Calculated properties

* Mo3Se2Te4 (P3m1): r²SCAN+D3(BJ) calculated band gap 0.38 eV
* P2O3 (Cmc21): GGA-PBEsol calculated band gap 3.77 eV